DFT results

alpha-LiIO3, neutral interstitial F atom (F_i), 30-atom cell | MS2 | total magnetization of the cell 1 Bohr magnetons | largest atomic spin magnetic moment 0.095 Bohr magnetons
Al4Ga2PAs5 (P3m1, trigonal), neutral Ga-on-As antisite defect (Ga_As) (site 4 of 5), 36-atom cell | PBEsol (remark: doubtful) | total magnetization of the cell 0.121 Bohr magnetons | largest atomic spin magnetic moment 0.017 Bohr magnetons
spinel Mg2GeO4, neutral Ge vacancy defect (Vac_Ge), 28-atom cell | LDA | total magnetization of the cell 4 Bohr magnetons
Mo2PbCaO8 (I-4, tetragonal), neutral interstitial H atom (H_i), 24-atom cell | r2SCAN | total magnetization of the cell 1 Bohr magnetons
ordered Ga0.5Al0.5As0.5Sb0.5 (Pmm2, orthorhombic), Fe-on-Ga substitution (Fe_Ga), 25% Fe | r2SCAN (remark: doubtful: the moment doesn't fit the electron count, so bands are partly filled on this k-mesh) | total magnetization of the cell 3.75 Bohr magnetons | largest atomic spin magnetic moment 3.318 Bohr magnetons
Sn3S2Se4, Bi-on-Sn substitution (Bi_Sn) (next to 3 S and 3 Se) in a sheet, 1 in 9 | PBE (remark: doubtful) | total magnetization of the cell 0.500 Bohr magnetons | largest atomic spin magnetic moment 0.044 Bohr magnetons
ordered In0.25Al0.75N (Cm, monoclinic), neutral Al vacancy defect (Vac_Al) (site 2 of 3), 32-atom cell | RPBE+D3 (remark: doubtful: the moment doesn't fit the electron count, so bands are partly filled on this k-mesh) | total magnetization of the cell 1.811 Bohr magnetons | largest atomic spin magnetic moment 0.432 Bohr magnetons
ordered Ge0.875Si0.125 (R3m, rhombohedral), neutral Si vacancy defect (Vac_Si), 32-atom cell | LDA | total magnetization of the cell 0.001 Bohr magnetons | largest atomic spin magnetic moment 0.000 Bohr magnetons
NaCu3TiSe4 (P-43m), Cd substituting for Na, 1 in 4 | PBE | total magnetization of the cell 0.999 Bohr magnetons | largest atomic spin magnetic moment 0.155 Bohr magnetons
CuAu-I ordered InGaAs2 (P-4m2), neutral In vacancy, 32-atom cell | PBEsol (remark: doubtful: the moment doesn't fit the electron count, so bands are partly filled on this k-mesh) | total magnetization of the cell 0.849 Bohr magnetons | largest atomic spin magnetic moment 0.054 Bohr magnetons
rutile GeO2 (P42/mnm), P substituting for O, under -2% of biaxial strain in the (001) plane, 1 in 16 | PBE | total magnetization of the cell 1 Bohr magnetons | largest atomic spin magnetic moment 0.365 Bohr magnetons
AlNaSTe (Pmm2, orthorhombic), Bi-on-Te substitution (Bi_Te), 1 in 8 | r2SCAN | total magnetization of the cell 1 Bohr magnetons | largest atomic spin magnetic moment 0.326 Bohr magnetons
LaSc2RuO6 (R3), N substituting for O (3-fold site), 1 in 24 | r2SCAN | total magnetization of the cell 5 Bohr magnetons | largest atomic spin magnetic moment 0.904 Bohr magnetons
β-Ge3N4, neutral Ge vacancy defect (Vac_Ge), 28-atom cell | PBE | total magnetization of the cell 4 Bohr magnetons | largest atomic spin magnetic moment 0.717 Bohr magnetons
GaAl2Sc3N6 (R3, rhombohedral), neutral Sc vacancy defect (Vac_Sc), 24-atom cell | PBE | total magnetization of the cell 3 Bohr magnetons | largest atomic spin magnetic moment 0.533 Bohr magnetons
SrAgAs (P63/mmc), Pb substituting for Ag, 1 in 8 | PBEsol (remark: doubtful) | total magnetization of the cell 0.177 Bohr magnetons | largest atomic spin magnetic moment 0.024 Bohr magnetons